DFT results

r2SCAN+rVV10 run on AlAgSiTe₄ (space group I4̄), neutral Te-on-Ag antisite defect, 35-atom cell, chemical potentials of the pure elements (remark: doubtful: it includes the strain energy of another functional's geometry) finished: E_f = 2.0 eV
HSE06 run on AlGa₄La₅ (space group P4/mmm), neutral missing Ga atom (site 1 of 2), 40-atom cell, chemical potentials of the pure elements (remark: doubtful: it includes the strain energy of another functional's geometry) finished: E_f = 1.4 eV
r2SCAN+SOC run on Sn3GeS4Se4, neutral S-on-Se antisite (site 3 of 4) in a sheet, 36-atom cell, from the pure elements (remark: doubtful: it includes the strain energy of another functional's geometry) finished: E_f = -0.2 eV
r²SCAN run on nickel arsenic sulfide (space group P2₁3), neutral missing S atom, 24-atom cell, chemical potentials of the pure elements finished: E_f = 2.0 eV
MACE-MPA-0 (machine-learned potential) run on ScLaMg₆ (space group P4/mmm), neutral missing Mg atom (next to 2 La, 10 Mg and 2 Sc), 32-atom cell, chemical potentials of the pure elements finished: E_f = 0.9 eV
PET-OMat-S (machine-learned potential) run on Ga₄Zn₃AuY₂ (space group P4̄m2), neutral missing Ga atom (site 3 of 3), 30-atom cell, chemical potentials of the pure elements finished: E_f = 0.8 eV
r2SCAN+SOC run on Ba2Ir2BGe2 (space group C2/m), neutral B-on-Ir antisite, 28-atom cell, from the pure elements (remark: doubtful: it includes the strain energy of another functional's geometry) finished: E_f = 2.3 eV
vdW-DF2 run on Au₃Pd₂La₂ (space group C2/m), neutral Pd-on-Au antisite defect (12-fold site), 28-atom cell, chemical potentials of the pure elements (remark: doubtful: it includes the strain energy of another functional's geometry) finished: E_f = -0.2 eV
PET-OMat-S (machine-learned potential) run on NiZr₂Si₃ (space group Fmmm), neutral missing Zr atom (next to 2 Ni and 10 Si), 24-atom cell, chemical potentials of the pure elements finished: E_f = 3.6 eV
r²SCAN run on PtIrRuMo₃ (space group Amm2), neutral missing Ru atom (site 2 of 2), 36-atom cell, chemical potentials of the pure elements finished: E_f = 3.0 eV
optB88-vdW run on Cd₆Se₅Te (space group Pmm2), neutral native Te interstitial, 24-atom cell, chemical potentials of the pure elements finished: E_f = 1.9 eV
MACE-MPA-0 (machine-learned potential) run on Pd7Au2 (space group P-31m), neutral Au vacancy, 27-atom cell, Au-rich finished: E_f = 1.3 eV
SG4 run on SnGe5 (space group P-3m1), neutral Sn vacancy, 36-atom cell, Ge-rich (remark: doubtful: it includes the strain energy of another functional's geometry) finished: E_f = 0.3 eV
PET-OMat-S (machine-learned potential) run on Hf4AuSnN2 (space group P-6m2), neutral Hf-on-Sn antisite, 32-atom cell, from the pure elements finished: E_f = 0.5 eV
MACE-MPA-0 (machine-learned potential) run on Pd₅Zr₃ (space group P4/mmm), neutral Zr-on-Pd antisite defect (site 2 of 3), 32-atom supercell, Zr-rich conditions finished: E_f = 0.4 eV
LDA run on In4Ga3AlSb8 (space group Cm), neutral O interstitial, 32-atom cell, from the pure elements (remark: doubtful: it includes the strain energy of another functional's geometry) finished: E_f = -2.5 eV
r2SCAN+SOC run on Sr2Ir4ZnSn3 (space group P-4m2), neutral Sr vacancy, 30-atom cell, from the pure elements (remark: doubtful: it includes the strain energy of another functional's geometry) finished: E_f = 3.8 eV
HSE06 run on ZrY₂MgO₆ (space group P2₁/c), neutral missing O atom (site 2 of 3), 40-atom cell, chemical potentials of the pure elements (remark: doubtful: it includes the strain energy of another functional's geometry) finished: E_f = 6.7 eV
PBEsol run on Cr₄CoCuS₈ (space group F4̄3m), neutral missing S atom (next to 3 Cr and 1 Cu), 28-atom cell, chemical potentials of the pure elements (remark: doubtful) finished: E_f = 2.7 eV
SevenNet-l3i5 (machine-learned potential) run on Ba3Er2O5Cl2 (space group I4/mmm), neutral O vacancy (6-fold site), 24-atom cell, from the pure elements finished: E_f = 6.6 eV
SevenNet-0 (machine-learned potential) run on YCuSi (space group P4/nmm), neutral Si vacancy, 24-atom cell, from the pure elements finished: E_f = 2.2 eV
rMS-RPBEl run on dititanium carbide (space group P3̄m1), neutral missing C atom, 27-atom supercell, Ti-rich conditions (remark: doubtful: it includes the strain energy of another functional's geometry) finished: E_f = 0.5 eV
r2SCAN-L run on In4NP3 (space group P3m1), neutral P vacancy (site 1 of 3), 32-atom cell, from the pure elements finished: E_f = 2.2 eV
r²SCAN run on Ga₅Mg (space group R32), neutral Ga-on-Mg antisite defect, 24-atom supercell, Ga-rich conditions finished: E_f = 1.0 eV